DFT results

When SnP$_{3}$ (tin triphosphide) (R-3m) is calculated with optB88-vdW, the computed energy band gap is 0.00 eV.
We ran DFT (PBE) on NbAl$_{2}$ (P6/mmm) and found that its cell volume per atom is 16.5 Å³/atom.
When Pt2PdNiGe4 (Pm) (at 4.5 GPa) is calculated with DFT (PBE), the lattice parameter a is 5.642 Å, the unit-cell parameter b is 3.620 Å, the length of lattice vector c is 6.088 Å, the ρ$_{calc}$ is 11.30 g/cm³, the average nearest-neighbor distance is 2.450 Å and the minimum first-shell distance around Ge is 2.421 Å.
When Ti$_{3}$Si (P4$_{2}$/n) is calculated with BLYP (remark: doubtful: it includes the strain energy of another functional's geometry), the E$_{f}$ is -0.38 eV atom⁻¹.